Q: What does r²SCAN give for B on Si's site next to a vacancy of C in 4H-SiC (space group P63mc) (4H polytype, charge -1, on the C site with 4 Si at 1.88 to 1.90 Å and the Si site with 4 C at 1.88 to 1.89 Å) (remark: such values missed their lab check)?
A: The initial-state C 1s binding-energy shift from the perfect crystal (one atom 3.4 Å from the defect's centre) is -0.57 eV and the initial-state C 1s binding-energy shift from the perfect crystal (one atom 4.0 Å from the defect's centre) is -0.62 eV.

Q: What does r2SCAN ΔSCF on r2SCAN+rVV10 geometries give for an N atom (bonded to 2 C and Ti, and to Ru of the surface; one of 3 alike) of intact adsorbed Ti(NMe2)4 on clean Ru(0001) surface (surface concentration Γ = 0.99 nm⁻²) (remark: its lab check passed, but had no case like this)?
A: The core-level N 1s binding energy (from the Fermi level, calibrated to one measured line) is 398.65 eV.

Q: What does ωB97X-D3(BJ) give for gaseous Ir(chd) (name: (1,3-cyclohexadiene)iridium)?
A: The shortest Ir-C distance (center to ligand) is 2.035 Å and the longest Ir-C distance (center to ligand) is 2.176 Å.

Task: estimate the scalar-relativistic ωB97M-V result for an isolated pair of neutral Ga and As atoms (lowest electronic state found, relative to the separate atoms) (remark: not checked against measurements).
Answer: interaction energy (0.25 Å apart) 10396.6 eV, interaction energy (0.3 Å apart) 6847.4 eV, interaction energy (0.35 Å apart) 4513.1 eV, interaction energy (0.4 Å apart) 3100.9 eV, interaction energy (0.45 Å apart) 2223.4 eV and interaction energy (0.5 Å apart) 1623.2 eV